Relaxed structures from a DFT study of randomly placed Mo atoms on Sc sites in Al3Sc (Pm-3m); 12.0 per 100 lattice sites, or 48% of the Sc sites

They can include metastable forms, forms that only their symmetry keeps from distorting, and reference structures, such as a clean host or a free molecule. Many lattices were held, and may come from another functional. Learned potentials proposed many of the starting structures, and made any amorphous part.

A periodic cell (156 Al, 25 Mo and 27 Sc atoms), relaxed in PBEsol with the lattice free:
208
Lattice="-0.01 7.994 -11.9809 -0.0032 11.9903 7.9868 15.9336 -0.0092 0.0072" pbc="T T T"
Al 11.814 10.035 -10.069
Al 2.004 8.012 -10
Al 6.133 8.03 -9.956
Al 9.776 8.046 -10.048
Al 13.892 8.002 -9.974
Al 4.088 9.976 -9.957
Al 7.944 10.017 -9.971
Al 15.898 10.042 -9.933
Mo 3.873 8.028 -8.106
Mo 11.757 11.772 -8.147
Al 13.911 5.919 -7.992
Al 9.941 6.011 -8.019
Al 2.056 6.06 -7.994
Al 5.979 6.136 -8.013
Sc 15.915 8.012 -7.989
Sc 11.894 8.064 -8.011
Al 6.095 9.932 -8.018
Al 2.016 10.011 -7.978
Al 9.769 10.051 -8.02
Al 13.904 10.133 -7.972
Sc 3.999 12.004 -7.982
Al 10.075 13.934 -7.952
Al 13.771 13.881 -7.956
Mo 8.13 7.859 -7.882
Mo 0.148 11.985 -7.885
Mo 7.92 12.164 -7.744
Al 5.938 8.04 -6.079
Al 7.937 10.035 -6.07
Al 5.944 15.958 -6.055
Al 2.009 4.019 -6.025
Al 0.017 6.031 -6.004
Al 7.941 6.045 -6.022
Al 11.934 6.018 -5.996
Al 4.015 6.149 -5.999
Al 2.093 8.041 -5.977
Al 9.954 8.074 -5.983
Al 13.918 8.051 -5.995
Al 4.02 9.913 -6.006
Al 11.912 10.149 -5.977
Al 15.916 10.053 -5.983
Al 1.984 12.019 -5.96
Al 5.965 12.013 -5.993
Al 10.02 12.027 -5.951
Al 13.813 12.02 -6.001
Al 11.937 13.891 -5.981
Al 15.825 13.942 -5.989
Al 3.991 14.126 -5.985
Al 10.105 15.878 -6.046
Al 13.775 15.903 -6.009
Al 2.044 15.982 -5.993
Al 8.028 14.001 -5.944
Mo 7.922 4.184 -4.231
Mo 7.858 11.986 -4.167
Sc 4.022 3.998 -4.017
Sc 11.919 3.973 -4.027
Sc 15.927 3.994 -4.034
Al 9.923 5.989 -3.977
Al 13.928 5.997 -4.012
Al 2.039 6.063 -3.985
Al 5.963 6.056 -4.033
Sc 7.972 8.041 -3.992
Sc 11.925 8.015 -3.981
Sc 15.92 8.03 -3.986
Al 5.968 10.017 -4.003
Al 9.946 10.139 -4.005
Sc 3.973 11.999 -3.991
Al 10.117 13.888 -3.991
Al 5.977 14.006 -4.005
Sc 15.86 15.927 -3.966
Sc 8.023 15.95 -3.979
Mo 11.935 16.124 -3.991
Al 2.017 17.933 -3.993
Al 5.976 17.918 -4.03
Al 9.964 17.93 -4.031
Al 13.893 17.947 -3.969
Sc 11.893 19.959 -3.995
Sc 15.909 19.952 -3.982
Mo 4.011 8.058 -3.876
Al 2.024 9.988 -3.924
Al 13.949 9.994 -3.928
Sc 15.913 12.02 -3.882
Al 2.012 14.025 -3.932
Al 13.763 13.979 -3.923
Mo 12.119 11.821 -3.783
Mo 3.975 15.985 -3.842
Al 4.085 1.988 -2.015
Al 11.843 2.021 -1.988
Al 15.93 1.969 -2.035
Al 2.021 4.017 -2.009
Al 6.114 3.983 -2.049
Al 13.913 3.974 -2.022
Al 7.962 5.934 -2.029
Al 11.9 5.934 -1.964
Al -0.004 6.012 -1.988
Al 4 6.037 -2.006
Al 9.928 7.994 -1.983
Al 5.99 8.058 -2.003
Al 7.975 10.102 -2.036
Al 6.031 12.002 -1.987
Al 9.98 11.995 -2.043
Al 8.037 13.878 -2.05
Al 4.005 13.961 -1.954
Al 10.059 15.91 -2.003
Al 1.992 15.982 -1.965
Al 5.987 15.965 -2.019
Al 11.916 17.91 -1.968
Al 4.036 18.012 -1.99
Al 15.911 17.963 -1.976
Al 7.96 18.051 -2.033
Al 7.973 1.996 -1.936
Al 9.835 3.958 -1.929
Al 1.987 8.029 -1.942
Al 13.938 7.985 -1.933
Al 4.008 10.041 -1.939
Al 11.934 10.005 -1.911
Al 2.041 11.995 -1.875
Al 11.944 13.951 -1.918
Al 0 9.944 -1.843
Al 13.87 12.008 -1.755
Al 15.854 14.036 -1.78
Al 13.821 15.937 -1.845
Mo 12.046 3.953 -0.092
Al 2.021 2.002 0.005
Al 6.173 1.962 0.031
Al 13.897 1.998 0.005
Al 9.765 2.056 0.008
Sc 4.053 3.997 0.024
Sc 15.923 3.981 -0.008
Mo 7.78 4.188 0.007
Al 9.939 5.845 0.042
Al 1.965 6.019 0.01
Al 5.973 6.019 0.047
Sc 11.88 7.941 0.031
Sc 4.046 8.006 0.025
Sc 7.956 7.961 0.022
Al 1.982 9.993 -0.004
Al 9.865 9.956 0.049
Al 13.929 10.009 0.024
Al 6.036 10.104 0.036
Mo 0.084 11.936 -0.049
Mo 8.087 11.975 -0.05
Al 6.039 13.891 0.004
Al 10.009 13.927 -0.018
Al 1.962 13.985 -0.008
Al 13.828 14.002 0.001
Sc 4.041 15.998 0.007
Sc 7.97 15.975 -0.046
Mo 0.171 16.235 0.028
Al 13.889 5.928 0.057
Mo 15.801 7.778 0.053
Mo 11.665 11.805 0.135
Mo 4.079 12.031 0.091
Mo 11.736 16.127 0.138
Al 13.888 12.01 1.797
Al 15.885 14.01 1.778
Al 13.932 15.955 1.82
Al 1.938 7.999 1.927
Al 15.913 9.942 1.85
Al 2.018 11.987 1.879
Al 11.909 13.974 1.865
Al 1.989 4.011 2.03
Al 9.841 3.951 1.98
Al 3.99 6.028 2.038
Al 13.904 7.93 1.984
Al 4.013 10.011 1.972
Al 11.897 9.985 1.979
Al 6.143 11.968 2.023
Al 9.785 11.961 2.05
Al 7.977 13.926 2.047
Al 4.042 13.97 1.972
Al 5.997 15.996 1.972
Al 9.905 15.954 2.004
Al 6.101 3.971 2.079
Al 13.864 3.989 2.074
Al 7.994 5.889 2.088
Al 11.904 5.893 2.071
Al 15.86 5.917 2.057
Al 9.941 7.922 2.074
Al 6.006 8.003 2.126
Al 7.964 9.979 2.126
Mo 3.84 8.048 3.846
Mo 11.994 8.148 3.809
Al 1.992 9.973 3.927
Al 13.909 9.979 3.927
Sc 15.919 11.961 3.905
Al 2.006 13.985 3.914
Al 13.92 13.973 3.87
Al 1.985 6.017 3.999
Al 5.99 6.078 4.039
Mo 8.079 7.754 3.999
Sc 15.883 7.977 3.986
Al 6.037 9.876 4.014
Al 9.89 9.895 4.007
Sc 4.019 11.977 3.973
Sc 11.897 12.011 3.977
Al 6.154 13.997 4.01
Al 9.784 14.024 4.045
Mo 7.982 11.945 4.226
Al 7.978 9.853 5.871
Al 11.926 9.898 5.943
Al 4.019 9.842 5.974
Al 15.909 9.961 5.975
Al 2.003 11.943 5.963
Al 6.025 11.929 5.994
Al 9.918 11.971 5.996
Al 13.917 11.97 5.954
Mo 7.997 11.704 7.768
Sc 4.039 11.993 7.974

A periodic cell (156 Al, 25 Mo and 27 Sc atoms), relaxed in PBEsol with the lattice free:
208
Lattice="-11.9396 -8.0206 -3.9953 -7.9363 3.9716 11.9933 -3.9661 12.0316 -8.0332" pbc="T T T"
Al -13.896 3.969 -9.984
Al -9.95 8.01 -9.953
Al -11.879 5.992 -9.908
Mo -11.941 3.837 -8.193
Mo -7.87 7.823 -8.188
Mo -11.948 8.187 -8.2
Al -13.865 1.955 -8.032
Mo -15.647 4.184 -7.984
Al -13.7 6.01 -8.006
Al -10.001 6.03 -8.005
Sc -3.984 11.98 -7.974
Al -6.153 10.009 -7.923
Al -15.887 2.001 -6.271
Al -11.809 -2.013 -6.151
Al -13.842 0.023 -6.166
Al -17.838 3.954 -6.225
Al -9.732 -0.002 -6.067
Al -11.853 2.084 -6.051
Al -13.656 4.052 -6.068
Al -10.085 4.086 -6.077
Al -15.732 6.008 -6.057
Al -11.864 6.109 -6.126
Al -13.72 8.022 -6.056
Al -8.06 6.133 -6.02
Al -9.941 8.006 -6.039
Al -6.107 8.038 -5.902
Al -7.979 9.902 -5.918
Al -6.099 11.926 -5.9
Al -4.026 10.009 -5.805
Al -17.887 1.998 -4.152
Sc -15.887 0.017 -4.1
Sc -11.851 -0.023 -4.063
Al -13.862 1.978 -4.081
Sc -15.837 3.986 -4.093
Al -17.84 5.985 -4.082
Al -13.629 5.995 -4.086
Sc -15.824 7.997 -4.068
Sc -11.879 -3.992 -3.987
Al -13.867 -1.994 -4.044
Al -9.721 -1.998 -4.045
Mo -7.986 0.19 -4.011
Al -9.916 1.99 -3.989
Al -6.047 2.017 -3.994
Sc -8.026 4.041 -4.015
Sc -4.034 4.028 -4.006
Al -10.199 5.991 -4.049
Al -6.058 6.097 -4.018
Mo -3.977 7.837 -4.024
Mo -11.861 8.201 -3.995
Al -13.843 10 -4.016
Al -9.838 9.982 -4.029
Al -6.081 9.974 -4.048
Mo -8.127 12.179 -3.869
Mo -11.889 3.75 -3.788
Mo -8.253 7.786 -3.84
Al -6.01 8.046 -2.18
Al -7.965 10.009 -2.156
Al -15.913 1.975 -2.055
Al -17.883 3.985 -2.054
Al -3.964 6.035 -2.057
Al -17.883 7.979 -2.057
Al -11.905 -6.053 -1.963
Al -13.897 -4.038 -2.002
Al -9.874 -3.984 -2.003
Al -15.906 -1.996 -2.032
Al -11.832 -1.965 -1.986
Al -7.921 -1.935 -2.02
Al -13.903 -0.026 -1.982
Al -6.061 -0.017 -1.971
Al -4.035 2.012 -2.02
Al -13.884 3.975 -2.042
Al -6.037 3.99 -1.978
Al -1.961 4.02 -2.02
Al -19.882 5.97 -2.028
Al -15.841 5.997 -2.046
Al -11.942 6.027 -2.025
Al -8.023 5.989 -1.986
Al -10.095 8.002 -1.98
Al -15.859 9.961 -2.001
Al -9.982 12.001 -1.985
Al -9.797 -0.005 -1.917
Al -11.864 1.886 -1.923
Al -7.962 1.941 -1.887
Al -9.935 3.927 -1.933
Al -13.8 8.016 -1.947
Al -11.95 9.967 -1.895
Mo -16.023 -0.006 -0.204
Mo -4.008 0.121 -0.182
Mo -19.871 4.015 -0.171
Mo -16.049 7.946 -0.176
Sc -7.928 12.01 -0.074
Mo -11.937 12.169 -0.054
Al -13.886 -6.144 -0.021
Sc -15.907 -4.031 -0.022
Sc -11.863 -4.025 -0.017
Al -13.926 -1.945 -0.03
Al -9.844 -1.904 -0.024
Mo -11.977 -0.054 0.027
Al -13.955 1.88 -0.007
Al -9.845 1.883 -0.003
Al -17.912 1.994 0.037
Al -6.04 1.961 -0.009
Al -2.003 1.966 0.035
Sc -15.879 3.973 -0.04
Sc -11.976 3.971 0.016
Sc -3.955 4.015 -0.024
Mo -7.936 4.176 -0.009
Al -21.84 5.923 0.047
Al -17.882 5.962 -0.021
Al -9.952 5.98 0.014
Al -5.971 6.026 -0.05
Al -13.933 6.114 -0.022
Sc -19.867 7.968 -0.014
Sc -7.975 8.046 -0.04
Al -13.873 9.897 -0.02
Al -17.878 9.962 -0.001
Al -10.06 10.035 -0.003
Al -9.948 14.018 -0.006
Al -5.797 -2.088 0.064
Mo -7.719 -0.17 0.163
Mo -11.797 7.876 0.16
Al -11.881 -2.001 1.941
Al -15.917 -1.916 1.932
Al -14.014 -0.032 1.909
Al -9.885 -0.037 1.89
Al -11.932 1.916 1.948
Al -7.928 1.966 1.876
Al -9.91 3.935 1.949
Al -5.988 3.982 1.945
Al -14 8.003 1.905
Al -5.969 8.033 1.94
Al -15.892 9.876 1.946
Al -11.958 10.016 1.893
Al -13.901 11.951 1.935
Al -15.905 -6.013 1.995
Al -13.882 -4.011 1.955
Al -7.842 -2.099 1.964
Al -5.774 -0.099 1.977
Al -15.948 1.894 2.022
Al -3.97 1.878 1.988
Al -17.921 3.97 1.973
Al -13.964 3.979 1.972
Al -19.826 5.847 1.986
Al -11.974 5.995 2.005
Al -7.949 6 1.979
Al -15.915 6.093 1.97
Al -17.802 7.985 2.03
Al -9.944 8.023 2.015
Al -7.957 10.046 1.972
Al -9.966 12.013 1.977
Al -11.958 13.989 1.993
Al -17.87 0.023 2.084
Al -19.821 2.039 2.118
Al -21.763 3.96 2.107
Mo -15.897 4.062 3.768
Al -14.049 6.036 3.949
Sc -15.901 -4.02 3.985
Al -13.886 -2.055 3.97
Al -17.89 -1.915 4.005
Mo -20.043 -0.188 4.031
Mo -15.738 -0.233 3.974
Sc -11.938 -0.052 4.006
Sc -7.921 -0.04 3.978
Al -21.727 2.041 3.978
Al -17.794 1.964 3.977
Al -14.075 1.953 3.964
Al -9.953 1.954 3.954
Al -5.984 2.006 3.966
Sc -11.993 3.96 3.959
Sc -7.951 3.989 4.001
Al -9.958 5.997 3.993
Al -5.947 6.046 3.99
Al -17.773 6.076 3.962
Sc -11.926 8.035 4.014
Sc -7.947 8.018 3.98
Al -13.923 10.002 3.969
Al -9.875 10.081 4.04
Sc -11.962 12.009 4.035
Mo -19.571 4.111 4.112
Mo -15.824 8.196 4.094
Al -17.769 0.015 5.918
Al -15.909 1.95 5.893
Al -14.121 3.971 5.939
Al -15.92 6.016 5.916
Al -17.892 -4.024 6.022
Al -19.857 -2.019 6.006
Al -15.899 -1.964 6.032
Al -9.927 -0.08 6.048
Al -14.052 -0.015 6.036
Al -12.053 1.968 5.994
Al -7.978 1.983 6.002
Al -9.995 3.975 5.982
Al -5.954 4.039 5.987
Al -12.013 5.985 5.98
Al -7.947 6.035 6.02
Al -13.968 8.028 5.986
Al -9.899 8.054 6.029
Al -11.9 10.025 6.013
Al -17.853 -2.036 8.019
Sc -11.989 -0.03 8.003
Al -14.129 1.975 7.96
Al -9.98 1.955 8.013
Sc -12.004 3.961 7.989
Sc -7.963 3.995 8.012
Al -9.979 5.974 7.996
Mo -15.849 -0.2 8.216
Al -9.974 3.966 10.028
Al -11.948 1.942 10.082

A periodic cell (156 Al, 25 Mo and 27 Sc atoms), relaxed in PBEsol with the lattice free:
208
Lattice="-3.9979 12.0819 -0.0186 -0.0169 0.0191 -15.8916 -15.9349 -4.0082 -0.0122" pbc="T T T"
Al -13.998 -2.071 -15.867
Al -10.044 -1.913 -15.881
Mo -7.912 -0.155 -15.885
Sc -15.99 0.058 -15.88
Al -2.111 2.042 -15.872
Al -17.947 2.066 -15.895
Al -13.904 2.085 -15.883
Al -5.922 2.074 -15.876
Al -10.004 2.165 -15.867
Sc -15.991 4.059 -15.904
Al -5.999 5.942 -15.865
Al -13.964 6.084 -15.894
Al -18.003 6.205 -15.902
Mo -15.812 7.968 -15.885
Sc -4.028 8.049 -15.881
Sc -11.95 8.111 -15.854
Sc -7.972 8.051 -15.874
Al -9.919 10.136 -15.875
Al -5.967 10.088 -15.895
Mo -12.204 0.021 -15.839
Al -10.016 6.087 -15.797
Mo -3.824 4.202 -15.709
Al -9.981 0.122 -14.122
Al -7.973 2.112 -14.135
Al -12.014 -2.002 -14.027
Al -5.963 0.075 -14.032
Al -11.932 2.139 -14.034
Al -4.006 2.056 -13.988
Al -6.037 4.009 -14.022
Al -18.053 8.101 -14
Al -13.993 8.126 -13.951
Al -7.966 -1.906 -13.88
Al -13.995 -0.003 -13.926
Al -1.926 0.045 -13.895
Al -15.943 2.056 -13.908
Al -17.97 4.095 -13.92
Al -13.873 4.074 -13.925
Al -4.03 6.027 -13.861
Al -15.981 6.112 -13.941
Al -6 8.048 -13.884
Al -7.978 10.089 -13.908
Al -4 10.195 -13.926
Al -15.978 -2.055 -13.85
Al -2.021 4.005 -13.771
Al -9.984 4.099 -13.847
Al -11.93 6.01 -13.795
Al -8.033 6.002 -13.758
Al -9.949 8.066 -13.757
Mo -8.058 0.22 -12.247
Mo -12.131 8.176 -12.153
Al -14.043 -2.012 -11.989
Al -9.872 -1.905 -11.965
Sc -11.937 0.011 -11.994
Sc -4.014 -0.008 -11.954
Mo -15.81 0.17 -11.981
Al -13.953 2.041 -11.956
Al -5.975 1.97 -12.025
Al -1.976 2.028 -11.95
Al -9.924 2.125 -12.049
Mo -4.147 4.049 -11.973
Al -6.088 6.006 -11.953
Al -10.027 6.069 -11.954
Mo -12.109 3.849 -11.868
Mo -7.774 3.844 -11.89
Sc -15.96 4.099 -11.948
Al -2.026 5.959 -11.926
Al -17.958 6.092 -11.947
Al -13.849 6.07 -11.944
Sc -15.921 8.105 -11.936
Sc -4.009 8.066 -11.929
Mo -7.81 8.255 -11.94
Al -10.06 10.079 -11.933
Al -5.961 10.136 -11.912
Mo -19.877 7.93 -11.82
Al -9.958 4.058 -10.154
Al -15.967 -1.971 -10.111
Al -2.025 3.979 -10.094
Al -11.923 6.121 -10.092
Al -8.037 6.06 -10.147
Al -10.07 8.086 -10.101
Al -11.891 -1.981 -9.97
Al -13.957 0.002 -9.991
Al -9.795 0.007 -10.021
Al -6.099 -0.04 -9.968
Al -1.981 0.022 -9.95
Al -7.949 1.907 -10.046
Al -15.964 2.015 -9.978
Al -11.913 2.008 -9.988
Al -4.004 1.963 -9.993
Al -17.973 4.035 -9.951
Al -5.965 3.961 -10.003
Al -13.955 4.059 -9.967
Al -4.022 5.961 -10.015
Al -15.955 6.081 -9.951
Al -17.976 8.095 -9.974
Al -13.789 8.111 -9.966
Al -5.992 8.067 -9.963
Al -11.947 10.077 -9.982
Al -8.028 10.128 -9.941
Al -4.012 10.08 -9.849
Mo -15.943 -3.798 -8.159
Al -9.971 6.071 -8.086
Mo -3.994 7.832 -8.146
Al -10.071 10.116 -8.052
Al -13.979 -1.979 -7.963
Al -9.797 -2 -8.014
Sc -15.989 0.022 -7.973
Sc -11.947 0.007 -7.978
Al -5.954 1.871 -8.012
Al -13.968 2.022 -7.963
Al -9.954 2.028 -8.014
Al -1.995 1.976 -7.982
Sc -11.938 4.032 -8.007
Sc -7.964 4.03 -8.021
Sc -3.999 3.973 -7.979
Sc -15.994 4.051 -7.954
Al -5.973 6.02 -8.003
Al -2.044 6.024 -7.957
Al -13.955 6.073 -7.997
Sc -15.974 8.093 -7.988
Sc -7.965 8.071 -8.009
Mo -3.815 -0.015 -7.882
Al -18.136 6.059 -7.926
Al -5.834 10.095 -7.934
Mo -8.082 0.18 -7.847
Mo -11.967 7.869 -7.844
Al -5.947 -0.038 -6.089
Al -11.942 10.081 -6.111
Al -11.998 -1.993 -5.958
Al -1.791 -0.018 -5.988
Al -11.964 2.028 -5.955
Al -7.957 2.016 -5.95
Al -3.961 1.959 -5.997
Al -9.953 4.04 -5.975
Al -5.984 3.987 -5.971
Al -18.18 4.055 -5.966
Al -13.985 4.053 -5.969
Al -11.951 6.035 -5.977
Al -7.92 6.04 -6.001
Al -16.092 6.077 -5.978
Al -18.173 8.059 -5.971
Al -13.959 8.086 -5.999
Al -9.961 8.091 -6.031
Al -5.779 8.075 -5.994
Al -7.89 10.101 -6.023
Al -4.015 10.074 -5.984
Al -15.958 -2.029 -5.924
Al -13.99 0.009 -5.943
Al -9.959 0.01 -5.947
Al -16.02 2.017 -5.945
Al -2.018 4.005 -5.863
Al -4.01 6.045 -5.909
Mo -4.113 3.814 -4.098
Sc -3.963 0.004 -3.993
Mo -15.842 0.154 -3.968
Al -13.967 2.044 -3.958
Al -1.955 2.098 -3.954
Sc -11.963 4.047 -3.95
Sc -16.026 4.07 -3.981
Al -2.133 5.946 -3.959
Al -5.866 5.991 -3.962
Al -18.133 6.085 -4.003
Al -13.994 6.08 -3.984
Al -9.947 6.061 -3.986
Sc -16.02 8.095 -3.993
Sc -11.965 8.103 -3.99
Sc -7.914 8.065 -4.021
Al -9.939 10.087 -4.032
Al -5.829 10.094 -4.03
Al -14.048 -1.967 -3.939
Al -9.976 -1.982 -3.933
Sc -11.958 0.01 -3.928
Sc -7.956 0.027 -3.904
Al -9.965 2.023 -3.857
Al -5.977 1.989 -3.894
Sc -7.95 4.008 -3.933
Mo -4.013 7.996 -3.764
Mo -15.969 -3.877 -3.745
Al -15.994 -1.936 -1.995
Al -13.979 0.013 -1.953
Al -2.018 0.051 -1.98
Al -15.988 2.021 -2.012
Al -2.092 4.02 -2.029
Al -17.99 4.06 -1.991
Al -13.963 4.057 -1.979
Al -3.998 5.89 -2.016
Al -16.017 6.1 -1.982
Al -11.963 6.097 -1.988
Al -7.942 6.052 -1.976
Al -5.957 8.032 -1.985
Al -13.983 8.103 -1.975
Al -9.953 8.081 -1.99
Al -7.928 10.083 -2.002
Al -4.019 10.116 -2.019
Al -7.97 -1.985 -1.948
Al -3.998 2.098 -1.879
Al -9.982 4.062 -1.915
Al -18.008 8.102 -1.889
Al -12.001 -1.999 -1.842
Al -9.987 0.071 -1.764
Al -5.911 0.056 -1.839
Al -11.943 2.047 -1.829
Al -5.903 3.985 -1.839
Al -7.947 2.036 -1.739
Mo -0.207 0.044 -0.115
Mo -12.029 4.25 -0.093
Mo -8.126 4.265 -0.051
Mo -3.789 -0.157 -0.002
